Calculated properties

Crystal  Symmetry  Method  Remark  Result
CeTl2Sn  P4/mmm  r²SCAN  -  electrons per atom (filled shells, Tl 6p) 1.7; band centre from the Fermi level (filled shells, Tl 6p) -2.85 eV; electrons per atom (filled shells, Sn 5s) 1.4; band centre from the Fermi level (filled shells, Sn 5s) -6.85 eV; electrons per atom (filled shells, Sn 5p) 2.4; band centre from the Fermi level (filled shells, Sn 5p) -2.18 eV
intermetallic Sc2CoAl8  P4/mmm  r²SCAN  -  unscreened plasma energy of free electrons 4.39 eV; least unscreened plasma energy over polarisations 2.79 eV; lowest plasmon 16.03 eV; sunlight absorbed by an opaque piece 43 %; daylight through a 10 nm film 17 %; width of hyperbolic range 0.00 eV
intermetallic LaPtAl2  Cmcm  r²SCAN  -  absorption of a small sphere in water (400 to 700 nm) 20 μm²/μm³; absorption of a small sphere in water (700 to 1350 nm) 5.0 μm²/μm³
intermetallic V3Fe2Ga2  R-3m  r²SCAN  -  mean Bader basin volume (V) 11.3 Å³; mean Bader basin volume (Fe) 13.7 Å³; mean Bader basin volume (Ga) 14.5 Å³
Y3Ag8  C2/m  r²SCAN  -  states at the Fermi level per eV per atom of its element (Y 4d) 0.96; states at the Fermi level per eV per atom of its element (Ag 4d) 0.046
tin telluride SnTe2  Pbca  r2SCAN+rVV10  -  electrons per atom (filled shells, Sn 5s) 1.9; band centre from the Fermi level (filled shells, Sn 5s) -6.71 eV; electrons per atom (filled shells, Sn 5p) 2.0; electrons per atom (filled shells, Te 5s) 1.8; band centre from the Fermi level (filled shells, Te 5s) -12.15 eV; electrons per atom (filled shells, Te 5p) 4.2
thallium silver magnesium fluoride TlAgMg2F6  Fm-3m  r2SCAN shifted to the HSE06 gap  -  refractive index at long wavelengths 1.69; electronic permittivity 2.87; refractive index at 589 nm 1.72; Abbe number 36; onset of direct absorption at 1 per μm 5.13 eV; calculated onset above band gap 1.13 eV
RaPuS3  Pnma  r2SCAN+rVV10  -  mean Bader basin volume (Ra) 31.3 Å³; mean Bader basin volume (Pu) 18.4 Å³; mean Bader basin volume (S) 30.6 Å³
Ti3MoIr2  Cmmm  r²SCAN  metallic, and in good metals electrons carry most of the heat  electronic thermal conductivity by Wiedemann Franz at 300 K 39 W/(m K); bulk over shear modulus 2.14; longitudinal sound speed 5.66 km/s; transverse sound speed 3.04 km/s; mean sound speed 3.39 km/s; Debye temperature 410 K; minimum lattice thermal conductivity 1.1 W/(m K)
La2Au3Zn4Al  P-4m2  r²SCAN  -  states at Fermi level with spin-orbit coupling 0.58 per eV per atom
intermetallic Y5Rh4Ir  P4/mmm  r²SCAN  -  volume 19.9 Å³ per atom
NaIn(IO3)4  P21/c  r2SCAN+rVV10  -  formation energy -0.77 eV per atom
intermetallic La2AgZn  Fm-3m  r²SCAN  -  electrons per atom (filled shells, La 5d) 2.4; band centre from the Fermi level (filled shells, La 5d) -1.65 eV; electrons per atom (filled shells, La 4f) 0.2; band centre from the Fermi level (filled shells, La 4f) -1.17 eV; electrons per atom (filled shells, Ag 4d) 9.7; band centre from the Fermi level (filled shells, Ag 4d) -5.07 eV
intermetallic ZrNb4Ru5  P4/mmm  r²SCAN  -  reflectance (450 nm) 62 %; reflectance (550 nm) 54 %; reflectance (633 nm) 51 %; reflectance (650 nm) 50 %
intermetallic LaZrAl4  F-43m  r²SCAN  -  states at the Fermi level 0.32 per eV per atom
cesium potassium indium fluoride CsK2In3F12  R-3m  r2SCAN with spin–orbit coupling  -  valence spin splitting 0.00 meV; valence spin splitting coefficient α 0.00 eV Å; conduction spin splitting 0.00 meV; conduction spin splitting coefficient α 0.00 eV Å
vanadium tungsten fluoride VWF6  R-3  r2SCAN+U  -  Curie temperature 106 K; mean field temperature 148 K; Curie Weiss temperature 144 K; magnon bandwidth 66 meV; spin wave stiffness 77 meV Å²; exchange stiffness 1.4 pJ/m
Nb2Rh5Si  Pbam  r²SCAN  -  interband ε2 (3 eV) 34; interband ε2 (5 eV) 11
intermetallic Pt6AgZn  P4/mmm  r²SCAN  -  mean Bader basin volume (Pt) 16.4 Å³; mean Bader basin volume (Ag) 13.4 Å³; mean Bader basin volume (Zn) 9.6 Å³
silver copper magnesium fluoride Ag2CuMgF6  P21/c  r²SCAN  -  nearest neighbours (Cu–F) 1.89 Å; nearest neighbours (Mg–F) 1.97 Å; nearest neighbours (Ag–F) 2.43 Å
O12Sb5Y3  I-43m  r²SCAN  -  electrons per atom (filled shells, O 2p) 5.0; band centre from the valence band top (filled shells, O 2p) -2.82 eV
ScMg3Au2  Pmc21  r²SCAN  metallic, and in good metals electrons carry most of the heat  bulk over shear modulus 3.61; longitudinal sound speed 3.71 km/s; transverse sound speed 1.67 km/s; mean sound speed 1.88 km/s; Debye temperature 207 K; minimum lattice thermal conductivity 0.54 W/(m K)
F2OSn2  C2/m  r2SCAN+rVV10 shifted to the HSE06 gap  -  refractive index at 589 nm (at 22° from a) 2.13; refractive index at 589 nm (along b) 2.19; refractive index at 589 nm (at 29° from c) 2.39
yttrium iron aluminum germanide Y2FeAl4Ge2  I4/mmm  r²SCAN  -  elastic constant (C11) 180 GPa; elastic constant (C12) 53.5 GPa; elastic constant (C13) 41.6 GPa; elastic constant (C33) 196 GPa; elastic constant (C44) 58.2 GPa; elastic constant (C66) 71.7 GPa